Calculated properties

Task: estimate the DFT (r2SCAN) result for tetragonal double perovskite TaHoBa2O6.
Answer: heat of formation -3.50 eV per atom

Q: What does DFT (PBE) give for KRh2S2 in I4/mmm?
A: The heat of formation is -0.50 eV per atom.

Q: What does DFT (PBE) give for cubic perovskite EuCsCl3?
A: The heat of formation is -2.29 eV per atom.

Q: What does PBE0 give for ScAl(OH)6 in R-3?
A: The heat of formation is -1.92 eV per atom.

Q: What does DFT (r2SCAN) give for NiCo2P in I-4, tetragonal?
A: The heat of formation is -0.30 eV per atom.

Task: estimate the DFT (r2SCAN) result for Ir3Nb2Y in P4/mmm, tetragonal.
Answer: heat of formation -0.56 eV per atom

Q: What does DFT (PBE) give for Y2O2CN2 in P-3m1, trigonal?
A: The heat of formation is -2.17 eV per atom.

Task: estimate the DFT (r2SCAN) result for Ni2Sc3Si in Cmcm, orthorhombic.
Answer: heat of formation -0.59 eV per atom